{"formula": "ordered Na0.5Rb0.5LaTe2", "sg": "P2/m", "xc": "DFT (PBEsol)", "static dielectric constant": 16.2}
{"formula": "PoGa2S4", "sg": "I4/m", "case": "biaxially strained by +2.4% in the (001) plane", "xc": "r2SCAN meta-GGA", "static dielectric constant": 13.0}